Simulation summary

DFT-PBEsol gives wurtzite AlN (P63mc) a hole conductivity effective mass (directional harmonic mean) of 0.679 m_e.

DFT-PBEsol gives B6P (R-3m) (+2.4% biaxial strain in the (0001) plane) (remark: doubtful) a hole conductivity effective mass (directional harmonic mean) of 0.704 m_e.

DFT (r2SCAN) gives zincblende BP a hole conductivity effective mass (directional harmonic mean) of 0.267 m_e.

DFT (r2SCAN) predicts that PbAs$_2$O$_6$ (No. 162) has a hole conductivity effective mass (directional harmonic mean) of 0.610 m_e.

DFT (LDA) gives zincblende BeSe a hole conductivity effective mass (directional harmonic mean) of 0.347 m_e, a G$_{VRH}$ of 56.52 GPa, a polycrystalline Young's modulus (Hill) of 138.5 GPa, a C$_{11}$ of 138.2 GPa and a C$_{12}$ of 57.00 GPa.

DFT-PBE gives Al2AsSb (P-4m2) (+1.5% biaxial strain in the (001) plane) a hole conductivity effective mass (directional harmonic mean) of 0.176 m_e.

DFT (r2SCAN) predicts that ScInN$_2$ (No. 115) has a hole conductivity effective mass (directional harmonic mean) of 1.094 m_e.

DFT-PBEsol gives rorisite (CaFCl) (-3% (001) biaxial strain) (remark: doubtful) a hole conductivity effective mass (directional harmonic mean) of 5.131 m_e.

PW91 gives α-GeTe a hole conductivity effective mass (directional harmonic mean) of 0.213 m_e. In experiments on it, the hole mass is 0.3 m_e (2e+20 carriers per cm³, density-of-states).

DFT (LDA) gives rocksalt MgSe (No. 225) a hole conductivity effective mass (directional harmonic mean) of 0.349 m_e.

mBJ predicts that zincblende SiC (+2% [001] uniaxial strain, lateral dimensions fixed) has a hole conductivity effective mass (directional harmonic mean) of 0.500 m_e. When unstrained SiC (3C, F-43m) is measured, the hole mass is 0.45 m_e.

DFT (r2SCAN) predicts that NaSbF$_6$ (No. 225) (6 GPa) (remark: doubtful) has a hole conductivity effective mass (directional harmonic mean) of 3.625 m_e.

revPBE predicts that B$_2$NP (No. 156) has a hole conductivity effective mass (directional harmonic mean) of 0.327 m_e.

DFT (LDA) gives KO$_3$Cl phase II (No. 160) a hole conductivity effective mass (directional harmonic mean) of 2.405 m_e.

GLLB-SC predicts that MgGeN$_2$ (No. 166) (+1.5% (0001) biaxial strain) (remark: doubtful) has a hole conductivity effective mass (directional harmonic mean) of 0.717 m_e.

DFT-PBEsol gives MgSiO$_3$ ilmenite (remark: doubtful) a hole conductivity effective mass (directional harmonic mean) of 2.364 m_e.

DFT (r2SCAN) predicts that YScInN$_3$ (No. 107) has a hole conductivity effective mass (directional harmonic mean) of 0.407 m_e.

LDA (VWN) predicts that wurtzite BeS has a hole conductivity effective mass (directional harmonic mean) of 0.571 m_e.

DFT-PBEsol gives MgZnTe2 (R3m) a hole conductivity effective mass (directional harmonic mean) of 0.256 m_e, a G$_{VRH}$ of 16.13 GPa, a polycrystalline Young's modulus (Hill) of 42.91 GPa, a C$_{11}$ of 67.02 GPa and a C$_{12}$ of 30.04 GPa.

DFT (LDA) gives LiMgAs (F-43m) a hole conductivity effective mass (directional harmonic mean) of 0.281 m_e.

revPBE+D3(BJ) predicts that zincblende CdTe has a hole conductivity effective mass (directional harmonic mean) of 0.170 m_e. Measurements on CdTe (F-43m) find a hole mass of 0.63 m_e.

DFT (LDA) predicts that antifluorite Rb$_2$S (2 GPa) has a hole conductivity effective mass (directional harmonic mean) of 2.005 m_e.

DFT-PBEsol gives YScN2 (P3m1) a hole conductivity effective mass (directional harmonic mean) of 0.433 m_e, a G$_{VRH}$ of 50.91 GPa, a polycrystalline Young's modulus (Hill) of 136.4 GPa, a C$_{11}$ of 193.9 GPa and a C$_{12}$ of 150.3 GPa.

DFT-PBEsol predicts that the lithium platinum chloride Li2PtCl6 (Fm-3m) has a hole conductivity effective mass (directional harmonic mean) of 1.968 m_e.

DFT-PBE predicts that Tl2SiF6 (Fm-3m) has a hole conductivity effective mass (directional harmonic mean) of 1.220 m_e.

DFT-PBEsol predicts that GaInN$_2$ (No. 115) (remark: doubtful: the gap is so narrow that the bands may be inverted) has a hole conductivity effective mass (directional harmonic mean) of 0.109 m_e.

DFT (LDA) predicts that HfPtSi (No. 216) (-1.2% (001) biaxial strain) has a hole conductivity effective mass (directional harmonic mean) of 0.438 m_e.

DFT-PBEsol predicts that sphalerite ZnSe (-1.5% (001) biaxial strain) has a hole conductivity effective mass (directional harmonic mean) of 0.217 m_e, an energy difference ΔE with respect to the unstrained lattice of 2.797 meV/atom and a mean in-plane stress σ$_∥$ (positive = tensile) of -1.241 GPa. When unstrained ZnSe (zincblende, F-43m) is measured, the hole mass is 0.6 m_e (300 K).

DFT-PBEsol gives Al$_4$AsP$_3$ (No. 215) a hole conductivity effective mass (directional harmonic mean) of 0.321 m_e, a G$_{VRH}$ of 44.12 GPa, a polycrystalline Young's modulus (Hill) of 112.5 GPa, a maximum phonon frequency at Γ (simulation cell) of 423.2 cm⁻¹, a formation energy referenced to the F$\bar{4}$3m phases of AlAs and AlP of 5.259 meV/atom and a ν$_H$ of 0.275.

DFT-PBEsol predicts that cubic perovskite CsHgF$_3$ (10 GPa) (remark: doubtful) has a hole conductivity effective mass (directional harmonic mean) of 0.745 m_e.

DFT-PBEsol gives AlBP$_2$ (No. 115) a hole conductivity effective mass (directional harmonic mean) of 0.314 m_e.

optB88-vdW predicts that Ga$_2$ScN$_3$ (No. 119) (cell parameters taken from Ga$_2$AlN$_3$) has a hole conductivity effective mass (directional harmonic mean) of 0.930 m_e.